valentinite (diantimony trioxide), (001) surface plane, thickness t = 5.4 Å by DFT (PBEsol) -> calculated bandgap 0.6 eV; vs lab value: bulk Sb2O3 (orthorhombic, Pccn): optical gap = 3.3 eV
diiron boride (Fe2B) (I4/mcm), (101) surface plane, thickness t = 8.0 Å by DFT (PBEsol) -> surface energy 3.1 J/m2
AsIn3PSb (Imm2), (100) surface plane, thickness t = 6.5 Å by DFT-LDA -> E_vac − E_VBM 4.8 eV
AlAs2In2P (Cm), (010) surface plane, thickness t = 8.4 Å by PBE0@PBE -> calculated minimum vertical band gap 2.549 eV